DFT results

DFT-r2SCAN run on MgAl2TiN4 (No. 31) finished: static dielectric constant = 10
G₀W₀@r2SCAN run on zinc-blende beryllium selenide (No. 216) finished: computed excess of the least direct gap over the band gap by G0W0, before the exciton = 1.79 eV